Calculated properties

cuprous sulfide (space group P4$_{3}$2$_{1}$2, tetragonal)
functional: r2SCAN+rVV10
crystal density: 6.14 g/cm³
decomposition energy (negative if stable): 25 meV per atom
cohesive energy E$_{c}$: 3.97 eV atom⁻¹
lab value: density 5.93 g/cm³ (tetragonal, quenched high-pressure form, specific gravity); Cu2S (phase not stated): cohesive energy 3.55 eV per atom (heats of formation)

Cs$_{6}$GaSb$_{3}$ (space group P2$_{1}$/m, monoclinic)
functional: r2SCAN+rVV10
crystal density: 4.73 g/cm³
decomposition energy (negative if stable): -58 meV per atom
cohesive energy E$_{c}$: 2.24 eV atom⁻¹

MgCo$_{2}$Ge (space group Fm-3m, cubic)
functional: r2SCAN meta-GGA
crystal density: 7.32 g/cm³
decomposition energy (negative if stable): 126 meV per atom
cohesive energy E$_{c}$: 3.78 eV atom⁻¹
density of states at the Fermi level: 0.21 per eV per atom

MnGeO$_{4}$ (space group Cmmm, orthorhombic)
functional: r2SCAN+U
crystal density: 5.70 g/cm³
decomposition energy (negative if stable): 0 meV per atom

Ba$_{7}$Bi$_{4}$Al$_{4}$O$_{7}$ (space group P-31c, trigonal)
functional: r2SCAN meta-GGA
crystal density: 5.40 g/cm³
cohesive energy E$_{c}$: 4.92 eV atom⁻¹

Ba$_{3}$SnGe$_{3}$Se (space group C2/m, monoclinic)
functional: r2SCAN meta-GGA
crystal density: 5.26 g/cm³
cohesive energy E$_{c}$: 4.03 eV atom⁻¹

CaLu$_{2}$Rh$_{2}$GeSi$_{2}$ (space group Cmcm, orthorhombic)
functional: r2SCAN meta-GGA
crystal density: 8.01 g/cm³
decomposition energy (negative if stable): 38 meV per atom
cohesive energy E$_{c}$: 5.36 eV atom⁻¹
density of states at the Fermi level: 0.46 per eV per atom

Mo$_{8}$Si$_{15}$As (space group P4mm, tetragonal)
functional: r2SCAN meta-GGA
crystal density: 6.48 g/cm³
decomposition energy (negative if stable): 34 meV per atom
cohesive energy E$_{c}$: 5.34 eV atom⁻¹
density of states at the Fermi level: 0.15 per eV per atom